DFT results

Calculations on SrNi2Ga2 (space group P4/nmm, #129) with optB88-vdW yield a computed electronic band gap of 0.0 eV.